Simulation summary

compound	space group	case	theory	largest spin moment on one atom [μB]
PtCoO2	R-3m	Nb_{Co} center, on 1 of 7 sublattice sites	DFT (PBEsol)	0.234